r²SCAN on HSE06 geometries run on 4H-CSi, Ti dopant on a Si site next to a N dopant on a C site, 4H polytype, charge 0, spin 1/2, on the hexagonal site of C and the quasi-cubic site of Si, about Cs symmetry, nucleus: Si with 1 N at 1.83 Å and 3 C at 1.86 to 1.89 Å, 3.0 Å from the atom with the most spin (remark: the isotropic part lacks core polarization) finished: ²⁹Si a_iso = -26.0 MHz, anisotropic HF interaction constant b for ²⁹Si (defined by A∥ = a + 2b) = -0.45 MHz
PBEsol on HSE06 geometries run on diamond cubic Si in Fd-3m, Ge on Si's site next to interstitial Cu, charge 0, spin 1/2, about C2v symmetry, nucleus: Si with 4 Si at 2.35 Å, 4.77 Å from the atom with the most spin, mean of 2 alike (remark: probably depends on the cell's size; the isotropic part lacks core polarization) finished: ²⁹Si a_iso = -62.4 MHz, anisotropic HF interaction constant b for ²⁹Si (defined by A∥ = a + 2b) = -2.05 MHz